Calculated properties

interstitial hydrogen in amorphous indium tin zinc oxide (In:Sn:Zn = 1:1:1), sample #2, 150 atoms | HISS (remark: a learned potential made the glass; not checked against measurements) | level depth E_C − ε(+1/-1) with each charge at its own most stable site (charge -1 limited to the hydride form) -0.98 eV | E_CBM − ε(+1/-1), each charge state in its own ground-state site -0.56 eV
GaMe3 adsorbed on AlN(10-10), with one OH on each top Al and one H on each top N, molecularly adsorbed at 1.08 per nm² | ωB97M-V//r2SCAN+rVV10 (remark: not checked against measurements; the surface is metastable, as it has a lower form) | adsorption energy, negative when adsorption is favourable -0.94 eV
non-crystalline In–Ga–Zn oxide with [In]:[Ga]:[Zn] = 2:1:3, O atom (bonded to 2 In and 2 Zn; 2.55 Å from the defect) at interstitial H (charge -1; as H on metal; nearest metals Ga at 1.6 Å, In at 1.9 Å, Zn at 2.7 Å, Zn at 3.0 Å and Ga at 3.2 Å) | HSE06 on r2SCAN geometries (remark: such values missed their lab check; a learned potential made the glass; usually not the lowest form at this charge) | C_Q(¹⁷O) 2.60 MHz
Mo(N(CH3)2)4(ads) → Mo(CH3NCH2)(N(CH3)2)3(ads) + H(ads) on the Mo(321) surface precovered with 6.6 CO per nm², cell cross-section 1.67 nm^2 | harmonic transition-state theory on RPBE//rev-vdW-DF2 (remark: may be too fast, as any rise to the separated fragments isn't counted) | decadic logarithm of the reactive sticking coefficient at 300 °C in the absence of blocking by the layer -21.1